Simulation summary

compound & space group & case & functional & remark & highest-frequency Γ mode without LO–TO splitting [cm⁻¹] & lab value \\
\hline
trigonal Se & P3221 & +1.6% biaxial strain in the (10-10) plane, other dimensions held & PBE+D3(BJ) & without LO-TO splitting & 200 & unstrained Se (trigonal, P3121): highest zone-centre phonon 237 cm⁻¹ (A1 mode, Raman scattering) \\
ordered Na0.5Li0.5NbO2 & #164 & - & PET-MAD-S 1.6 (machine-learned potential) & without LO-TO splitting & 652 & - \\
CdHgZnSe3 & P3m1 & - & Stillinger-Weber (force field) & without LO-TO splitting & 313 & - \\
Hg2CdSTe2 & #44 & keeping the Hg2ZnSTe2 lattice & SevenNet-0 (machine-learned potential) & without LO-TO splitting & 233 & - \\
Sr10Ge3Si3 & F222 & - & PET-OMAD-S (machine-learned potential) & without LO-TO splitting & 348 & - \\
Cs2Pb2ClBr5 & Fmm2 & - & DFT-PBEsol & without LO-TO splitting & 186 & - \\
ordered Ga0.2Al0.8As & #44 & +1% [001] uniaxial strain, lateral dimensions fixed & DFT (LDA) & without LO-TO splitting & 363 & - \\
GeSi2 & #44 & under biaxial strain of -0.8% in the (001) plane & DFT (LDA) & without LO-TO splitting & 494 & - \\